Ru₂Ir₉Co (No. 123), biaxially strained by -2.4% in the (001) plane | MS1 | calculated band gap Eg 0.00 eV